Simulation summary

When a restructured hexagonal La2O3(0001) surface, hydroxylated with OH groups, onto which 5.0 HF per nm² have been adsorbed (A = 1.20 nm² per surface cell) is calculated with r²SCAN+rVV10 (remark: a rebuilt layer, which a real surface needn't reach; from a provisional projection), the average ICOHP(F–La) (added F bound to 3 La, one or more of which sit over 0.6 Å above it) is -2.27 eV and the F–La bond order ⟨ICOBI⟩ for added F with 3-fold La coordination and at least one bonded La more than 0.6 Å above it is 0.25.